Pt4Cu3Ga (space group No. 123) / r²SCAN / average imaginary part of the interband relative permittivity (800–2500 nm): 34
pyrite-type MgSe2 (space group No. 205) / r²SCAN / average volume per atom: 22.6 Å3/atom
Cs3Au3Bi2 (space group No. 166) / r²SCAN+rVV10 / electron band mass: 0.38 m_e
Ba4PdTaO8 (space group No. 65) / r²SCAN / E_form: -2.70 eV atom⁻¹
SrPd3O6 (space group No. 65) / r²SCAN / ε1 at 633 nm: 10 / absorptive part ε2 of the complex permittivity for 633 nm light: 11
Sr13Si14O (space group C2/m) / r²SCAN / E_form: -0.70 eV atom⁻¹
CoPtSe4 (space group P2/m) / r²SCAN+rVV10 / shortest Co–Se bond length: 2.37 angstrom / shortest Pt–Se bond length: 2.49 angstrom
C15H8N2OS (space group No. 4) / r²SCAN+rVV10 / electron effective mass me* along the b direction: 3.9 m_e / electron mass parallel to the c-axis: 32 m_e
VCr2Si (space group No. 131) / r²SCAN / unscreened Drude plasma frequency ħω_p: 3.97 eV / minimum principal-axis bare plasma energy ħω_p,min: 3.59 eV / first (lowest) plasmon energy: 21.44 eV / opaque-surface solar absorptance α_sol: 36 % / visible light transmittance of a 10 nm film: 11 % / hyperbolic spectral bandwidth Δ(ħω): 0.00 eV
BaVO2(AsO4) (space group P21/c) / r²SCAN shifted to the HSE06 gap / energy at which direct absorption first reaches 1 per micrometre: 4.32 eV / calculated E_onset − Eg: 0.04 eV / energy at which direct absorption first reaches 10 per micrometre: 4.64 eV / direct optical absorption coefficient α at λ = 589 nm: 0.00 per μm / ideal PCE at 0.5 μm absorber thickness (direct transitions only): 0.0 %
C4H10BaN8O6 (space group No. 2) / r²SCAN+rVV10 / electron effective mass at 8° from [1−10]: 24 m_e
CoSbTe (space group No. 198) / HSE / calculated VBM–CBM gap: 0.85 eV